When one N2 molecule in SiO2 (amorphous, low density) (diffusion bottleneck in a single cell, its center 2.89 Å from the closest atom of the guest-free glass, closest contact d(N–O) = 2.94 Å) is calculated with rev-vdW-DF2 on r2SCAN+rVV10 geometries (remark: not checked against measurements; the glass is a bond-switching model; the top is approximate, as no saddle converged), the gas permeation barrier, taken as the maximum insertion energy along the easiest path through the glass with respect to the free gas is -0.09 eV and the bottleneck energy of the easiest diffusion path through the glass, relative to the most stable site is 0.15 eV.